| compound | case | functional | remark | ¹¹⁵In NQCC (C_Q) [MHz] | quadrupolar asymmetry parameter ηQ |
|---|---|---|---|---|---|
| amorphous mixed oxide of indium, gallium and zinc in the atomic proportions 2:1:3 | In atom (bonded to 6 O; 3.37 Å from the defect) at interstitial H (charge -1; as a hydroxyl; nearest metals Zn at 2.3 Å, Zn at 2.4 Å, Ga at 2.7 Å, Zn at 2.9 Å and Ga at 3.0 Å) | r2SCAN | such values missed their lab check, which had only other elements; a learned potential made the glass; it may ionize in a larger cell; metals trap two of the electrons, and in HSE06 such forms are almost never as stable as charge +1 | -210 | 0.42 |